First-principles data

We ran r²SCAN+rVV10 on C4H11NO2S [Pmn21, #31] and found that its computed electronic band gap is 6.7 eV.
When C8H18As2O4 [C2/m] (at 4 GPa) is calculated with DD-RSH-CAM, the computed electronic band gap is 7.2 eV.
We ran r²SCAN on Ta2TiSiC4 [P3m1, #156] (P3m1 order with 30% unlike pairs) and found that its computed electronic band gap is 0.0 eV.
When Si4CSn3 [Pmm2] (+2% biaxial strain in the (001) plane) is calculated with AM05, the computed electronic band gap is 0.0 eV.
When 2H-tungsten disulphide [P63/mmc, #194] (+3.6% shear strain between [11-20] and [1-100]) is calculated with DFT-LDA, the computed electronic band gap is 1.0 eV. Measurements on unstrained WS2 (P63/mmc) find a band gap of 1.32 eV (indirect, bulk).
We ran PBE0 on InAl5SbAs5 [P3m1, #156] (at 2 GPa) and found that its computed electronic band gap is 2.0 eV.
We ran TASK on ordered In0.4Ga0.6P0.8Sb0.2 [Cm, #8] and found that its computed electronic band gap is 1.6 eV.
We ran evGW0@r²SCAN on ordered Cd0.6Zn0.4Se0.6Te0.4 [Cm, #8] (-0.75% uniaxial strain along [100]) and found that its computed electronic band gap is 1.6 eV.
When MnFe8Co3Ni4 [P4mm, #99] is calculated with HSE, the computed electronic band gap is 0.0 eV.
We ran PBE0 on C12H6N2O2S [P21/c, #14] (at 6 GPa) and found that its computed electronic band gap is 3.1 eV.
When RbKNaAs [P63mc, #186] is calculated with DFT-LDA, the computed electronic band gap is 0.2 eV.
We ran HSE on NiMn2TiO6 [R3] and found that its computed electronic band gap is 2.2 eV.
We ran HSE on Zr2TaC2 [C2/c, #15] and found that its computed electronic band gap is 0.0 eV.
When ordered Sn0.25Ge0.75 [P-4m2, #115] is calculated with r²SCAN, the computed electronic band gap is 0.0 eV.
When AgCNSe [Pnnm, #58] (+2.4% biaxial strain in the (010) plane, other dimensions held) is calculated with r²SCAN, the computed electronic band gap is 2.3 eV.
We ran DFT-LDA on Ti3MoN4 [R-3m, #166] (+1% biaxial strain in the (0001) plane) and found that its computed electronic band gap is 0.0 eV.